one Mn atom on free-standing monolayer 1H-WS2 with one W vacancy; RPBE on r²SCAN+rVV10 geometries (remark: the same calculation in r2SCAN+rVV10 missed its lab check); E_bind at the most favourable binding site, free-atom reference, positive when bound: 7.85 eV; energy of the lowest-energy site referenced to the adatom on the pristine sheet: -7.90 eV
Mg single atom + V_S(top) + V_S(bottom), same column, in free-standing 1H-TaS2 monolayer; r²SCAN+rVV10 on rev-vdW-DF2 geometries (remark: this method missed its lab check; noisy, as this method makes the sheet falsely magnetic); E_bind at the most favourable binding site, free-atom reference, positive when bound: 2.75 eV; ΔETS for atom permeation, referenced to the gas-phase atom: -0.41 eV; energy of the lowest-energy site referenced to the adatom on the pristine sheet: -0.07 eV; energy difference between the penetration transition state and an adatom on the pristine sheet, positive if the transition state is higher: 2.26 eV
one Sb atom on free-standing graphene with a four-atom hole (one C and its three neighbours); rev-vdW-DF2 on r²SCAN+rVV10 geometries (remark: the same calculation in r2SCAN+rVV10 missed its lab check); E_bind at the most favourable binding site, free-atom reference, positive when bound: 2.30 eV; ΔETS for atom permeation, referenced to the gas-phase atom: -0.25 eV; energy of the lowest-energy site referenced to the adatom on the pristine sheet: -2.12 eV; energy difference between the penetration transition state and an adatom on the pristine sheet, positive if the transition state is higher: -0.07 eV
single Pb atom on free-standing graphene with a three-atom vacancy; r²SCAN+rVV10 (remark: this method missed its lab check); E_bind at the most favourable binding site, free-atom reference, positive when bound: 3.87 eV; ΔETS for atom permeation, referenced to the gas-phase atom: -2.37 eV; energy relative to bulk Pb at its deepest site: -0.77 eV; saddle-point energy for Pb permeation through the sheet, relative to bulk Pb: 0.73 eV; energy of the lowest-energy site referenced to the adatom on the pristine sheet: -3.40 eV; energy difference between the penetration transition state and an adatom on the pristine sheet, positive if the transition state is higher: -1.90 eV
one Ta atom on free-standing monolayer 1H-WSe2 with two neighbouring Se vacancies in the upper face; r²SCAN+rVV10 (remark: this method missed its lab check); E_bind at the most favourable binding site, free-atom reference, positive when bound: 6.95 eV; ΔETS for atom permeation, referenced to the gas-phase atom: -2.19 eV; energy relative to bulk Ta at its deepest site: 1.35 eV; saddle-point energy for Ta permeation through the sheet, relative to bulk Ta: 6.12 eV; energy of the lowest-energy site referenced to the adatom on the pristine sheet: -4.96 eV; energy difference between the penetration transition state and an adatom on the pristine sheet, positive if the transition state is higher: -0.20 eV
single Cu adatom on free-standing pristine monolayer 1H-WSe2 under 2% biaxial tensile strain; RPBE on r²SCAN+rVV10 geometries (remark: the same calculation in r2SCAN+rVV10 missed its lab check); E_bind at the most favourable binding site, free-atom reference, positive when bound: 0.37 eV; ΔETS for atom permeation, referenced to the gas-phase atom: 1.47 eV
Cr single atom on defective free-standing 1H-WSe2 monolayer with a seven-atom vacancy (1 W + its 6 Se neighbours); rev-vdW-DF2 on r²SCAN+rVV10 geometries (remark: the same calculation in r2SCAN+rVV10 missed its lab check; the empty opening is metastable); E_bind at the most favourable binding site, free-atom reference, positive when bound: 4.84 eV; energy of the lowest-energy site referenced to the adatom on the pristine sheet: -3.95 eV
single Na atom on a free-standing 1H-MoS2 sheet one layer thick, with one S vacancy on its upper face, stretched 2% biaxially; rev-vdW-DF2 on r²SCAN+rVV10 geometries (remark: the same calculation in r2SCAN+rVV10 missed its lab check); E_bind at the most favourable binding site, free-atom reference, positive when bound: 2.28 eV; ΔETS for atom permeation, referenced to the gas-phase atom: 3.90 eV; energy of the lowest-energy site referenced to the adatom on the pristine sheet: -0.79 eV; energy difference between the penetration transition state and an adatom on the pristine sheet, positive if the transition state is higher: 5.40 eV